First-principles data

According to DFT (PBEsol), a (001)-oriented surface of Ti4CuAu3 [Pmm2] has a surface energy per unit area of 1.86 J/m². At the r2SCAN+rVV10 level, a (010)-oriented surface of Mg4In5 [Cmmm] shows a surface energy per unit area of 0.71 J/m². At the the study of a defect (r2SCAN, against HSE06's band edges) level, interstitial lithium in ordered Ga0.25Al0.75N [I-42m] shows a ΔE_f of the defect at midgap under optimal growth conditions for its formation of 0.94 eV and an interstitial E_f at E_F = E_g/2 (elemental chemical potential) of 0.39 eV. According to r2SCAN+rVV10, a (001)-oriented surface of CrMoO6 [P-1] has an ionization potential (semilocal DFT) of 8.93 eV and an EA (semi-local DFT) of 6.82 eV. At the DFT (r2SCAN) level, a (0001)-oriented surface of Ta2Ga2C [P63/mmc] (slab: large) shows a ΔE_CO* (r2SCAN) of -0.96 eV. At the DFT (r2SCAN) level, Sc5Pt26Te10 [I4] shows a shear modulus G of 38 GPa and a Young's modulus E of 95 GPa. According to r2SCAN+rVV10, with faces that a learned potential relaxed and DFT didn't, KSe2 [I4/mcm] has a nanoparticle formation energy ΔE_f at a size of 5 nm, using slab models relaxed only with a machine-learned interatomic potential of -0.663 eV per atom. According to HSEsol, MgCd7Zn24Te31S [R3m] has a formation energy per atom of -0.59 eV per atom. At the r2SCANh level, Mg8Cd15Zn8PdO32 [C2/m] shows a net magnetic moment μ of 0.00 μB per atom. According to r2SCAN+rVV10, Cd14TiSe16 [P-421m] has a net magnetic moment μ of 0.00 μB per atom. At the DFT (r2SCAN) level, La2PdGa [P21/m] shows a volume of 26.9 Å^3/atom. At the r2SCAN+U level, Cu2Be3O5 [I-4m2] shows a formation energy per atom of -2.13 eV per atom.